[r²SCAN] Ga₅W₄Ta₂B₃ (C2) (remark: doubtful: the cell and its end members may not have kept one structure): E_mix (ref. TaW₂B₄ and TaW₂Ga₄, both Immm) = 265.4 meV atom⁻¹